Simulation summary

compound  system  theory  remark  result
gas-phase dissociative ionization e⁻ + Si(OMe)3(acac) → Si(OMe)2(acac) + OCH3⁺ (rearranged) + 2 e⁻  acac: acetylacetonato  ωB97M-V//ωB97X-D3(BJ)  not checked against measurements  0 K thermochemical limit for the reaction 10.19 eV
missing aluminum atom near the interface of Al0.25Ga0.75N coherently grown on GaN(0001)  6.1 Å deep in Al0.25Ga0.75N, from interface 2 (N-polar (000-1) GaN against Al0.25Ga0.75N), 4-fold N coordinated  hybrid DFT (HSE06)  one site in one model; one charge is only metastable; the defect moves or rebonds away from this site; this method missed its lab check  vertical charge transition level above the GaN VBM (charge +4 → +3) 0.66 eV; reorganization energy in the final charge state, q = +4 → +3 0.70 eV; 1D configuration coordinate offset ΔQ, charge states +4/+3 2.0 amu^½ Å